Simulation summary

With LAK on r2SCAN geometries, we obtain for a Ga atom (bonded to 5 O at 1.90 to 1.98 Å) in amorphous In-Ga oxide (In:Ga = 1:5) (defect-free, quenched sample 5) (remark: such values missed their lab check; a learned potential made the glass) a nuclear quadrupole coupling constant C_Q of ⁷¹Ga of -12.1 MHz.
With HSE06 on r2SCAN geometries, we obtain for a Ga atom (bonded to 4 O; 3.98 Å from the defect) at interstitial H (charge +1; as a hydroxyl; nearest metals Zn at 2.4 Å, Ga at 2.6 Å, In at 2.7 Å, Ga at 2.9 Å and Ga at 3.3 Å) in In-Ga-Zn oxide (amorphous, 1:4:1 metal atomic ratio) (remark: such values missed their lab check; a learned potential made the glass) a nuclear quadrupole coupling constant C_Q of ⁷¹Ga of -12.9 MHz.
Calculations on a Ga atom (bonded to 5 O; 3.46 Å from the defect) at an O vacancy holding two H (charge +2; as one H on metal and a hydroxyl; the missing O was bonded to 2 In and 1 Ga; nearest metals Ga at 1.9 Å, In at 2.3 Å, In at 2.4 Å, In at 3.4 Å and Ga at 3.5 Å) in In-Ga-O in the amorphous phase (In:Ga at. ratio 1:2) with HSE06 on r2SCAN geometries (remark: such values missed their lab check; a learned potential made the glass; includes a lasting rearrangement of the glass) yield a nuclear quadrupole coupling constant C_Q of ⁷¹Ga of 15.1 MHz.
Calculations on a Ga atom (bonded to 4 O at 1.83 to 1.86 Å) in amorphous Ga-Zn oxide (Ga:Zn = 5:1) (defect-free, quenched sample 8) with LAK on r2SCAN geometries (remark: such values missed their lab check; a learned potential made the glass) yield a nuclear quadrupole coupling constant C_Q of ⁷¹Ga of 10.0 MHz.
Calculations on a Ga atom (bonded to 5 O; 3.72 Å from the defect) at an O vacancy with one H 2.8 Å away (charge -1; as H on metal; the missing O was bonded to 2 In and 2 Ga; the metals nearest to the vacant site are In at 1.8 Å, Ga at 1.9 Å, In at 2.2 Å, Ga at 2.5 Å and Ga at 3.6 Å) in In-Ga-O in the amorphous phase (In:Ga at. ratio 2:1) with DFT-r2SCAN (remark: such values missed their lab check; a learned potential made the glass; metals trap two of the electrons, and in HSE06 such forms are almost never as stable as charge +1; includes a lasting rearrangement of the glass) yield a nuclear quadrupole coupling constant C_Q of ⁷¹Ga of -5.6 MHz and an EFG asymmetry parameter η of 0.49.
With DFT-r2SCAN, we obtain for a Ga atom (bonded to 4 O; to 5 O without the defect; 2.18 Å from the defect) at an O vacancy holding one H (charge +1; as H on metal; the missing O was bonded to 3 Ga; nearest metals Ga at 1.9 Å, Ga at 1.9 Å, Ga at 2.2 Å, Ga at 3.2 Å and Ga at 3.4 Å) in amorphous Ga2O3 (remark: such values missed their lab check; a learned potential made the glass) a nuclear quadrupole coupling constant C_Q of ⁷¹Ga of 28.3 MHz and an EFG asymmetry parameter η of 0.45.
With HSE06 on r2SCAN geometries, we obtain for a Ga atom (bonded to 4 O; 2.33 Å from the defect) at interstitial H (charge +1; as a hydroxyl; nearest metals Ga at 2.3 Å, Ga at 2.4 Å, Ga at 2.6 Å, Zn at 2.6 Å and Zn at 3.0 Å) in Ga-Zn-O in the amorphous phase (Ga:Zn at. ratio 2:1) (remark: such values missed their lab check; a learned potential made the glass) a nuclear quadrupole coupling constant C_Q of ⁷¹Ga of 14.9 MHz.
With LAK on r2SCAN geometries, we obtain for a Ga atom (bonded to 6 O at 1.93 to 2.16 Å) in In-Ga-O in the amorphous phase (In:Ga at. ratio 1:1) (pristine, quenched model 5) (remark: such values missed their lab check; a learned potential made the glass) a nuclear quadrupole coupling constant C_Q of ⁷¹Ga of 13.3 MHz.
Calculations on a Ga atom (bonded to 4 O; 2.58 Å from the defect) at interstitial H (charge +1; as a hydroxyl; nearest metals Zn at 2.3 Å, Ga at 2.6 Å, Ga at 2.6 Å, Zn at 2.6 Å and Zn at 2.7 Å) in Ga-Zn-O in the amorphous phase (Ga:Zn at. ratio 1:1) with LAK on r2SCAN geometries (remark: such values missed their lab check; a learned potential made the glass) yield a nuclear quadrupole coupling constant C_Q of ⁷¹Ga of -13.6 MHz.